optB88-vdW//rev-vdW-DF2 run on CHNH(ads) → HCN(ads) + H(ads) on tetragonal MoSi₂(110) (Mo/Si termination) (remark: the same calculation in rev-vdW-DF2 missed its lab check) finished: activation energy from the adsorbed reactant = 1.37 eV
rev-vdW-DF2 run on dissociation of adsorbed CH₃NCH₂CHN(CH₃)CH₃ into adsorbed CH₃NCH₂CHN(CH₂)CH₃ and H on the Ni/Si-terminated NiSi(111) surface (remark: this method missed its lab check) finished: activation energy from the adsorbed reactant = 1.15 eV
optB88-vdW//rev-vdW-DF2 run on SiI₂OCH₃* → SiIOCH₃* + I* on the Si-terminated TaSi₂(101̄2) surface (remark: the same calculation in rev-vdW-DF2 missed its lab check) finished: activation energy from the adsorbed reactant = 0.23 eV
rev-vdW-DF2 run on formation of OH* and H* from H₂O* on the Mo/N-terminated β-Mo₂N(001) slab (remark: this method missed its lab check) finished: activation energy from the adsorbed reactant = 0.55 eV, energy of the activated complex relative to the reactant in the gas phase = -0.28 eV
r2SCAN+rVV10//rev-vdW-DF2 run on reaction MoH(Cp)* → Mo(Cp)* + H* on Mo(110) (remark: the same calculation in rev-vdW-DF2 missed its lab check) finished: activation energy from the adsorbed reactant = 0.34 eV
rev-vdW-DF2 run on Al(CH₃)Cl* → Al(CH₃)* + Cl* on the Al-terminated Al₃Ti(110) surface (remark: this method missed its lab check; the top lies below the separated reactants or products) finished: activation energy from the adsorbed reactant = 0.22 eV
rev-vdW-DF2 run on dissociation of adsorbed WOBr₃ into adsorbed WOBr₂ and Br on W(110) (remark: this method missed its lab check; a bond is so stretched that an adsorbate may be little more than its pieces; the barrier may be too low, as DFT didn't follow the whole path; the path may not begin at the reactant's pose; DFT didn't follow the whole path) finished: activation energy from the adsorbed reactant = 0.12 eV
optB88-vdW//rev-vdW-DF2 run on elementary step SiH₄* → SiH₃* + H* over the silicon-terminated (021) facet of C49-phase TiSi₂ (axis convention a < c < b) (remark: the same calculation in rev-vdW-DF2 missed its lab check) finished: activation energy from the adsorbed reactant = 0.15 eV, energy of the activated complex relative to the reactant in the gas phase = -0.06 eV